Simulation summary

Task: estimate the r2SCAN+D3(BJ) result for Hf2ZrS4Se2 (space group P3m1, No. 156).
Answer: lattice constant a 3.682 Å, lattice constant c 17.95 Å, density 5.788 g/cm³ and mean distance to the nearest neighbour 2.576 Å

Task: estimate the PET-OMAD-S (machine-learned potential) result for HfSeH2 (space group Pmn21, No. 31).
Answer: bulk modulus 107 GPa

Task: estimate the HSE06+D3(BJ) result for ScAs3Te6 (space group R3m, No. 160).
Answer: bulk modulus 51 GPa

Task: estimate the DFT-PBEsol result for SrRu2S4O2 (space group C2) (+1% biaxial strain in the (001) plane) (remark: without LO-TO splitting).
Answer: highest zone-center phonon frequency 550 cm⁻¹